Simulation summary

compound	symmetry	system	method	remark	E_form [eV]	observed
TaB2	P6/mmm	neutral Ta vacancy, removed Ta referred to the pure element	r2SCAN+rVV10 on rescaled r2SCAN geometries	not checked against measurements; the real crystal is probably full of vacancies, unlike this ideal one	0.2	-
TiAl	P4/mmm, #123	neutral Al vacancy, μ_Al taken from the elemental phase	RPBE on rescaled r2SCAN geometries	not checked against measurements; run without spin, though r2SCAN would give the crystal moments	2.7	-
W	Im-3m, #229	neutral lattice vacancy	r2SCAN+rVV10 on rescaled r2SCAN geometries	not checked against measurements	3.7	W (bcc, Im-3m): vacancy formation energy = 3.9 eV (quenching)
NiAl	Pm-3m	neutral Al vacancy, reconstructed, with one Ni atom moved from its own site to a site of Al, removed Al referred to the pure element	PBEsol on rescaled r2SCAN geometries	not checked against measurements	2.2	-
Ni2Al3	P-3m1	neutral Ni vacancy, removed Ni referred to the pure element	RPBE on rescaled r2SCAN geometries	not checked against measurements	1.9	-
Ta2AlC	P63/mmc	neutral Ta vacancy, removed Ta referred to the pure element	PBEsol on rescaled r2SCAN geometries	not checked against measurements	3.6	-
Ti₂CN	I4₁/amd, #141	neutral C vacancy, reconstructed defect, one nitrogen atom vacating its site to become an antisite on the carbon sublattice, elemental reference state for the missing C	r2SCAN	not checked against measurements	1.3	-
RuSi	Pm-3m, #221	neutral Ru vacancy, μ_Ru taken from the elemental phase	RPBE on rescaled r2SCAN geometries	not checked against measurements	1.9	-
NiSi	Pnma, #62	neutral Si vacancy, μ_Si taken from the elemental phase	PBEsol on rescaled r2SCAN geometries	not checked against measurements	2.1	-
ZrB₂	P6/mmm, #191	neutral B vacancy, μ_B taken from the elemental phase	PBEsol on rescaled r2SCAN geometries	not checked against measurements	3.4	-
PtAl₂	Fm-3m, #225	neutral Pt vacancy, μ_Pt taken from the elemental phase	r2SCAN+rVV10 on rescaled r2SCAN geometries	not checked against measurements	3.9	-
TaN	P-62m, #189	neutral N vacancy, μ_N taken from the elemental phase	r2SCAN	not checked against measurements	3.7	-